{"compound": "Cs2KSb2", "space_group": "C2/c", "method": "r2SCAN+rVV10", "size of the spin moment per antimony atom with spin-orbit interaction included [Bohr magnetons]": 0.14, "net spin magnetic moment including spin–orbit interaction [μB per formula unit]": 0.90}